Calculated properties

MoCaN3 (C2/m, No. 12) was studied in r2SCAN, where its driving force (−ΔE) for reaction with solid copper equals 0.00 eV per Cu atom and its first-step mass gain due to Cu uptake equals 0.0 %.